{"compound": "CdV3O7", "space_group": "Pnma", "method": "DFT-HSE06", "maximum absolute local magnetic moment on V (atomic-sphere integration) [Bohr magnetons]": 0.71}
{"compound": "CaFeF6", "space_group": "P-1", "method": "DFT-HSE06", "maximum absolute local magnetic moment on Fe (atomic-sphere integration) [Bohr magnetons]": 3.27, "maximum absolute local magnetic moment on F (atomic-sphere integration) [Bohr magnetons]": 0.12}
{"compound": "TlCoGaO4", "space_group": "Imma, #74", "method": "DFT-HSE06", "maximum absolute local magnetic moment on Co (atomic-sphere integration) [Bohr magnetons]": 2.65}
{"compound": "Ba4SbP2", "space_group": "I-42d, #122", "method": "DFT-HSE06", "maximum absolute local magnetic moment on Sb (atomic-sphere integration) [Bohr magnetons]": 0.24, "maximum absolute local magnetic moment on P (atomic-sphere integration) [Bohr magnetons]": 0.20}